wurtzite AlN, Hf-O pair (Hf_Al–O_N), Cs geometry, charge q = 0 by PBEsol at r2SCAN's lattice => average O–Al bond length over 2 bonds to the defect O 1.796 angstrom
single N-for-O substitution in an amorphous oxide with cation composition In:Ga:Zn = 2:1:3, at an O site that in the defect-free host had Ga at 1.86 Å, Zn at 1.95 Å and Ga at 1.95 Å by DD-PBE0 (remark: a learned potential made the glass; not checked against measurements, and a related check on crystals missed; a single hole may be bound too weakly; one site in one model) => effective electron correlation energy (U) -1.05 eV
monoclinic HfO2 (space group P21/c), Lu-Ti pair (Lu_Hf–Ti_Hf), energetically preferred configuration in each charge state by HSE06 (remark: not checked against measurements) => V_rel (q = -1, E_F = VBM) 0.9 Å³, relaxation volume for q = -1, E_F at the CBM 0.9 Å³, gradient of formation energy against tensile biaxial strain, (001) plane, charge -1, p-type limit (E_F at VBM) -7 meV/%, ∂E_form/∂ε for [100] uniaxial loading with free lateral relaxation, tensile strain positive, charge -1, Fermi energy at the VBM -38 meV/%
amorphous In-Ga-Zn-O (In:Ga:Zn = 2:3:1), O atom (bonded to 1 In and 2 Ga at 1.87 to 2.14 Å), quenched structure 8, no defects by r2SCAN with semicore states (remark: such values missed their lab check; a learned potential made the glass) => ¹⁷O QCC (C_Q) 5.60 MHz
In dangling bond with two P and one O back bonds near the interface between HfO2 and In-terminated InP(001), 1.0 Å into the InP from interface 2, the lower cation-terminated (001) face of InP against HfO2, Fermi level at the VBM of InP, against H2 molecules by r2SCAN (remark: one site in one model; the carrier is trapped on other atoms nearby; a charge may be bound only by the small cell; not checked against measurements) => ΔE_f (q = 0) from the H-terminated site 0.14 eV
ruthenium silicide RuSi (space group Pm-3m), vacancy-mediated Ag diffusion, substitutional on the Ru site, paired with V_Ru by r2SCAN => net Bader charge of the Ag atom in the transition state -0.22 e, local magnetic moment on Ag in the transition state 0 μ_B, saddle-point relaxation volume 8.9 Å³, d_min(Ag-Si) at the TS 2.59 angstrom, d_min(Ag-Ru) at the TS 2.86 angstrom
the reaction Co(iPr-dad)2(g) + 2/3 Si3H8(g) → CoSi2(s) + 2 iPr-dad(g) + 8/3 H2(g), iPr-dad: 1,4-diisopropyl-1,4-diazabutadiene by optB88-vdW//rev-vdW-DF2 (remark: this method missed its lab check, putting depositions too far uphill) => electronic reaction energy ΔE_r -0.86 eV, free energy of reaction, ΔG_r, at 200 °C and a partial pressure of 1 bar for each gas -2.83 eV, free energy of reaction, ΔG_r, at 300 °C and a partial pressure of 1 bar for each gas -3.21 eV, free energy of reaction, ΔG_r, at 400 °C and a partial pressure of 1 bar for each gas -3.58 eV
C (space group Fd-3m), O-S pair (O_C–S_C), charge +1, spin 1/2, about Cs symmetry, nucleus: O with 2 C at 1.39 Å, part of the defect, 2.02 Å from the atom with the most spin by HSE06 => atomic p spin population ρ_p (PAW sphere) 0.055 electrons
Al GB diffusion in fcc Ir (along the Σ7 (321)[-111] symmetric tilt GB) by r2SCAN (remark: this method missed its lab check) => Al_Ir–V_Ir pair migration barrier along [-111] 1.42 eV, Al_Ir–V_Ir pair migration barrier along [1-45] 1.52 eV, activation energy for migration of the Al interstitial or interstitialcy along [-111] 2.47 eV, activation energy for migration of the Al interstitial or interstitialcy along [1-45] 2.86 eV
N vacancy with added H and F near the interface of Si3N4 on the polar faces of GaN, depth 1.2 Å in a-Si3N4 from interface 1 with the Ga face (0001) of GaN by HISS (remark: one site in one model; not checked against measurements) => binding energy (positive if bound) w.r.t. free H and F atoms, total charge +3 before and after 9.25 eV, binding energy (positive if bound) w.r.t. free H and F atoms, total charge +1 before and after 8.31 eV, binding energy (positive if bound) w.r.t. free H and F atoms, total charge 0 before and after 6.29 eV, binding energy (positive if bound) w.r.t. free H and F atoms, total charge -1 before and after 6.53 eV, binding energy (positive if bound) relative to a free H atom and a free F atom (Fermi level at the VBM of GaN) 9.25 eV, binding energy (positive if bound) relative to a free H atom and a free F atom (Fermi level at mid-gap of GaN) 8.31 eV
bare m-ZrO2(-111) surface, surface Zr atom (bonded to 6 O, and to O of the adsorbate; 1.1 Å below the adsorbate-free surface's top heavy atom) beside intact adsorbed N2O, surface coverage 0.75 nm⁻² by HSE06 ΔSCF on r2SCAN+rVV10 geometries (remark: its lab check passed, but had no case like this; less sure for a transition metal in a compound) => Zr 3d5/2 chemical shift referenced to the substrate's own Zr 3d5/2 line 0.24 eV
polar orthorhombic (Pca21) Hf0.5Zr0.5O2 with Al on 12.5% of the cation sites and Mo on 6.25% of the cation sites, stress-free, one quasi-random Hf13Zr13Al4Mo2O64 cell by r2SCAN (remark: not checked against measurements; uncertain, as one strain is very soft) => Hill bulk modulus, B_H 125 GPa, G_VRH 63 GPa
clean (111) surface of silver, band of the symmetric C-H stretch of CH3 bonded to Si (3 modes per cell) at the reacting site after the step SiMe3(NMe2) → SiMe3* + NMe2*, cell area 1.2 nm² by PBEsol (remark: not checked against measurements; the product may have lower forms) => IR intensity per cell from the dynamic dipole normal to the surface 11 km/mol
polar orthorhombic (Pca21) HfO2 with Lu on 6.25% of the cation sites and compensating vacancies on 1.56% of the O sites, (111) thin film, +2% epitaxial strain, one Hf30Lu2O63 SQS supercell, lowest unconstrained path found for ferroelectric switching of 32 f.u. by HSE06 on r2SCAN+rVV10 geometries (remark: not checked against measurements; the path passes a structure below both polar states) => ferroelectric switching barrier 33.1 meV per formula unit
Ta (space group Im-3m), He interstitial at the 1/2⟨111⟩ edge dislocation, 1/2⟨111⟩(110) slip system, dislocation line along ⟨112⟩, one defect every 8.0 Å along the dislocation by RPBE on PBEsol geometries (remark: the same calculation in r2SCAN missed its lab check) => binding energy to the dislocation (positive = attractive) 0.72 eV
a shorted capacitor of tetragonal (P4mm) PbZr0.5Ti0.5O3 (001) between Al(001) electrodes, 16 cation planes thick, ending in (Zr,Ti)O2 below and PbO above, ordered alloy, fcc Al strained to fit the film, abrupt single-domain model, at the bottom electrode by PBEsol on r2SCAN+rVV10 geometries (remark: the same calculation in r2SCAN+rVV10 missed its lab check; an electrode reconstructed; carriers spilled into the film in r2SCAN+rVV10, so barriers and fields reflect a pinned band edge, not the interface; includes any change in the interface's bonding) => electron barrier change ΔΦ_n upon polarization switching (away from the electrode minus toward it) -0.66 eV
As dangling bond with three Ga back bonds close to the interface of HfO2 on (110) GaAs, 1.2 Å into the GaAs from interface 2, the lower (110) face of GaAs against HfO2, total charge 0, reaction: As-H → bare As + H in a nearby bond by r2SCAN + transition-state theory with a kT/h prefactor (remark: one path at one site in one model; the bonds that change differ from those named; not checked against measurements) => log10 k_f (k_f in s⁻¹, ZPE-corrected) at 125 °C -3.1, log10 k_f (k_f in s⁻¹, ZPE-corrected) at 400 °C 3.7, log10(k_rev/s⁻¹) with zero-point energy correction at 125 °C -3.2, log10(k_rev/s⁻¹) with zero-point energy correction at 400 °C 3.6
HfO2 in the antipolar Pbca structure with a cation-site Ti doping level of 12.5%, epitaxially strained to the (001) plane of the polar phase at +2% biaxial strain, in its own lowest-energy orientation, single Hf28Ti4O64 SQS by LDA (remark: not checked against measurements) => ΔE relative to the polar Pca2_1 film -21.2 meV per formula unit
reaction 5 Ni(tmeda)Cl2(g) + 13/2 [Al(N(CH3)2)3]2(g) → Ni5Al3(s) + 10 Al(N(CH3)2)2Cl(g) + 5 tmeda(g) + 19 CH3NCH2(g) + 19/2 H2(g), tmeda: tetramethylethylenediamine by rev-vdW-DF2 (remark: this method missed its lab check, putting depositions too far uphill) => electronic reaction energy ΔE_r 27.22 eV, free energy of reaction, ΔG_r, at 200 °C and a partial pressure of 1 bar for each gas -3.12 eV, free energy of reaction, ΔG_r, at 300 °C and a partial pressure of 1 bar for each gas -8.55 eV, free energy of reaction, ΔG_r, at 400 °C and a partial pressure of 1 bar for each gas -13.98 eV
zinc-blende GaP (space group F-43m), O-H pair (O_P–H_i), charge +1, spin 1/2, about Cs symmetry, nucleus: O with 1 H at 0.99 Å and 2 Ga at 2.03 to 2.04 Å, part of the defect, 3.17 Å from the atom with the most spin by PBEsol on HSE06 geometries (remark: this charge is never the stable one) => Fermi contact hyperfine coupling a_iso of ¹⁷O -125 MHz, A_dip(¹⁷O) (A∥ = A_iso + 2A_dip) -9.14 MHz, C_Q(¹⁷O) 5.50 MHz, atomic spin population (Voronoi partitioning) 0.064 electrons
SiO2 on (1-100)-oriented GaN, N atom (bonded to 3 Ga at 1.85 Å; 0.0 Å from the defect's centre; 0.8 Å into the GaN from the interface) at an N dangling bond (backed by three Ga) (charge -1; 0.8 Å into the GaN from the interface) in a stack by HSE06 ΔSCF (remark: atoms' shifts narrowly missed their lab check; one small model of the interface) => N 1s BE shift (reference: mean line position inside defect-free GaN) -1.88 eV
Ga2O3 in the amorphous phase, mean spectrum of 8 random O atoms, quenched, defect-free, sample ID 8, 1 eV broadening applied, energy calibrant: measured ZnO peak by LAK with a full core hole on r2SCAN geometries (remark: not checked against measurements; a learned potential made the glass) => O K-edge XANES peak height (absolute cross section, peak 1 of 2) 1.11 Mb, oxygen K-edge photoabsorption cross section at peak 2 of 2 0.72 Mb
clean ZrN(100) surface, ordered monolayer of the carboxylic acid C7H6O2 (R-COOH → RCOO* + ½ H2, R = phenyl) by rev-vdW-DF2 (remark: this kind of calculation missed its lab check) => energetically most favorable coverage on a per-molecule basis (out of 3.18, 3.82 and 4.77) 4.77 molecules/nm²
amorphous Ga-Zn-O with Ga:Zn = 1:2, Ga atom (bonded to 4 O at 1.83 to 1.88 Å) (the higher in coupling of 2 such), quenched structure 6, no defects by LAK on r2SCAN geometries (remark: such values missed their lab check; a learned potential made the glass; the sign means little, as η is near 1) => nuclear quadrupole coupling constant C_Q of ⁷¹Ga 12.3 MHz